Simulation summary

Within r2SCAN meta-GGA, tetragonal BaSrPbTiO6 (space group No. 82) is found to have a density of 6.97 g/cm^3, an E_compound − E_competing phases of 40 meV per atom and an atomization energy per atom of 5.48 eV atom⁻¹.